Calculated properties

La3TeS2 (space group P-3m1) | DFT (PBEsol) (remark: without LO-TO splitting) | ω_max(Γ) 265 cm^-1
Zn2HgCdTe4 (space group Cm), uniaxial strain ε = +1% along [100] | Stillinger-Weber (force field) (remark: without LO-TO splitting) | ω_max(Γ) 266 cm^-1
ZnHgO2 (space group C2/c), -1.5% biaxial strain in the (001) plane | DFT (r2SCAN) (remark: without LO-TO splitting) | ω_max(Γ) 623 cm^-1
Cu4RhPtMg2 (space group I4/mmm) | SevenNet-l3i5 (machine-learned potential) (remark: without LO-TO splitting) | ω_max(Γ) 319 cm^-1